* ordered CsSrP0.5As0.5 [#99]: DFT (PBEsol) average volume per atom 38.7 Å³/atom
* Sc4S [#166], at 0.5 gigapascals: DFT (PBEsol) average volume per atom 21.7 Å³/atom
* RhNiCuAl3 [#38]: MACE-MPA-0 (machine-learned potential) average volume per atom 13.3 Å³/atom
* Na2LiTl2Br5 [#12]: DFT (r2SCAN) average volume per atom 29.9 Å³/atom